Task: estimate the PBEsol result for rhombohedral MgEu4Se2Te3 (R3m, No. 160).
Answer: formation energy per atom -1.65 eV atom⁻¹

Q: What does PBEsol give for triclinic Cd4MgTe2Se3 (P1, No. 1)?
A: The formation energy per atom is -0.59 eV atom⁻¹.

Q: What does PET-OMat-S (machine-learned potential) give for monoclinic Zn4CaBa3Ge4 (C2/m, No. 12)?
A: The formation energy per atom is -0.48 eV atom⁻¹.

Task: estimate the HSE06 result for orthorhombic Ga2In3AsSb4 (Imm2, No. 44) (remark: doubtful: it includes the strain energy of another functional's geometry).
Answer: formation energy per atom -0.24 eV atom⁻¹

Task: estimate the MS0 result for tetragonal mercury selenide (P42/mnm, No. 136).
Answer: formation energy per atom -0.19 eV atom⁻¹
In the lab, HgSe (α, F-43m) shows a formation enthalpy of -58 kJ/mol (298 K, average of high-temperature measurements, third law vapour pressure).

Q: What does PBEsol give for Sc4Ta4Sn3Ge (I4mm)?
A: The formation energy per atom is -0.46 eV atom⁻¹.

Q: What does r2SCAN give for monoclinic Ge4S2SeTe (Cm, No. 8) (remark: doubtful: it relaxed to a cell whose proportions differ from the given one's by over 8%)?
A: The formation energy per atom is -0.13 eV atom⁻¹.

Q: What does rVV10 give for monoclinic Pt2Sn2S6TeSe (Cm, No. 8)?
A: The formation energy per atom is -0.45 eV atom⁻¹.

Task: estimate the r2SCAN+D3(BJ) result for tetragonal In2SrSe4 (I422, No. 97).
Answer: formation energy per atom -1.18 eV atom⁻¹

Q: What does PBEsol give for orthorhombic AlHg2 (Cmmm, No. 65)?
A: The formation energy per atom is 0.10 eV atom⁻¹.

Task: estimate the r2SCAN result for tetragonal Al3Ru2Mg (P4/mmm, No. 123).
Answer: formation energy per atom -0.57 eV atom⁻¹

Task: estimate the BEEF-vdW result for tetragonal CuPt4 (I4/mmm, No. 139).
Answer: formation energy per atom -0.05 eV atom⁻¹

Q: What does r2SCAN give for orthorhombic Ga4NP2Sb (Pmm2, No. 25)?
A: The formation energy per atom is -0.20 eV atom⁻¹.

Task: estimate the r2SCAN+rVV10 result for trigonal ScHf3P4 (P3m1, No. 156).
Answer: formation energy per atom -1.52 eV atom⁻¹

Task: estimate the r2SCAN result for TiPdP (P-62m).
Answer: formation energy per atom -0.97 eV atom⁻¹

Q: What does PBEsol give for tetragonal TaNaN2 (I-42d, No. 122)?
A: The formation energy per atom is -0.99 eV atom⁻¹.

Task: estimate the vdW-DF2 result for cubic SnCu2Y (Fm-3m, No. 225).
Answer: formation energy per atom -0.26 eV atom⁻¹

Task: estimate the BEEF-vdW result for monoclinic Y2La3Si2O12 (C2/m, No. 12) (remark: doubtful: it includes the strain energy of another functional's geometry).
Answer: formation energy per atom -3.19 eV atom⁻¹

Q: What does PBEsol give for Ca2CdZn2Te5 (I-4m2)?
A: The formation energy per atom is -0.73 eV atom⁻¹.

Task: estimate the PBEsol result for tetragonal Fe4W (I4/mmm, No. 139).
Answer: formation energy per atom 0.04 eV atom⁻¹

Task: estimate the PET-OMat-S (machine-learned potential) result for rhombohedral V2TaN3 (R32, No. 155).
Answer: formation energy per atom -1.21 eV atom⁻¹

Q: What does PET-OMAD-S (machine-learned potential) give for tetragonal IrTi5 (P4/mmm, No. 123)?
A: The formation energy per atom is -0.31 eV atom⁻¹.

Task: estimate the r2SCAN+D3(BJ) result for monoclinic GaScInB2N5 (Cm, No. 8).
Answer: formation energy per atom -0.69 eV atom⁻¹

Task: estimate the HSE06 result for LaMnBiO6 (P312) (remark: not the ground state).
Answer: formation energy per atom -1.88 eV atom⁻¹